First-principles data

Task: estimate the PBEsol+DMFT result for NiAg2CuIn2 [P3m1] (-4.5% biaxial strain in the (0001) plane).
Answer: maximum PM-phase persistent d-shell moment 0.057 μB, maximum short-time (τ = 0) d-shell moment 0.931 μB and quasiparticle mass enhancement factor m*/m_b 1.166

Task: estimate the PBEsol+DMFT result for Mo4N3 [I4/mmm, No. 139].
Answer: maximum PM-phase persistent d-shell moment 0.215 μB, maximum short-time (τ = 0) d-shell moment 1.732 μB and quasiparticle mass enhancement factor m*/m_b 1.198

Task: estimate the PBEsol+DMFT result for CrIr2 [I4/mmm, No. 139] (lattice parameters set to CrPt2 values).
Answer: maximum PM-phase persistent d-shell moment 0.563 μB, maximum short-time (τ = 0) d-shell moment 2.141 μB and quasiparticle mass enhancement factor m*/m_b 1.298

Task: estimate the PBEsol+DMFT result for Mn2CoPd6 [Fmmm].
Answer: maximum PM-phase persistent d-shell moment 3.976 μB and maximum short-time (τ = 0) d-shell moment 4.068 μB